Simulation summary

wurtzite CdSe (P63mc), Nb substituting for Cd, 25% Nb by HSE06 (remark: doubtful: the moment doesn't fit the electron count, so bands are partly filled on this k-mesh) => computed largest gap near E_F 0.765 eV, computed electronic gap between occupied and empty levels 0.000 eV, total spin magnetic moment of the cell 2.25 Bohr magnetons, largest local spin magnetic moment μ_spin 1.612 Bohr magnetons [lab value: undoped CdSe (hexagonal, P63mc): band gap = 1.7 eV]
Ti3Co (C2/m, no. 12) by r²SCAN => cell length a 5.338 Å, b-axis length 8.822 Å, lattice constant c 3.071 Å, ρ 5.681 g/cm^3, average nearest-neighbor distance 2.557 Å, mean Co–neighbor distance (8 nearest neighbors) 2.595 Å
CoCuSn3 (P63mc) by MS-PBEl (remark: doubtful: it includes the strain energy of another functional's geometry) => formation enthalpy -0.07 eV atom⁻¹
FePd7 (I4/mmm), neutral Pd vacancy (next to 2 Fe and 10 Pd), 32-atom cell, Fe-rich by PBEsol => defect formation energy 1.55 eV